First-principles data

- Li11TiSb5 [No. 8]: HSE06 calculated E_gap 0.61 eV
- ZnTe [No. 186]: an optimally tuned hybrid with spin-orbit coupling calculated E_gap 2.42 eV; vs observed: ZnTe (phase not stated): band gap = 2.37 eV (80 K, direct)
- BaCa2MgSi2O8 [No. 147]: HSE06 calculated E_gap 6.93 eV
- Ti2TaTl [No. 123]: r2SCAN calculated E_gap 0.00 eV
- Y2CSe [No. 194]: r2SCAN calculated E_gap 0.22 eV
- HgGaSbTe [No. 31]: r2SCAN+rVV10 calculated E_gap 0.00 eV
- orthorhombic ZnSiN2 [No. 33]: DD-RSH-CAM with spin-orbit coupling calculated E_gap 5.61 eV
- malayaite (CaSnSiO5): HSE06 calculated E_gap 5.33 eV
- Sc2InN [No. 194]: HSE06 calculated E_gap 0.00 eV
- HgCd2Se3 [Fdd2]: r2SCANh calculated E_gap 0.94 eV
- TaSbO5 [C2/c]: HSE06 calculated E_gap 4.46 eV
- InGeSe3 [No. 162]: HSE06 calculated E_gap 1.78 eV
- ordered Ga0.5Al0.5Sb [No. 115]: DD-RSH-CAM with spin-orbit coupling calculated E_gap 0.91 eV
- ZnScGaO4 [No. 160]: HSE06 calculated E_gap 4.21 eV
- La3AlO6 [Ia-3]: HSE06 calculated E_gap 2.50 eV
- Cs2BeO2 [No. 14]: r2SCAN calculated E_gap 3.33 eV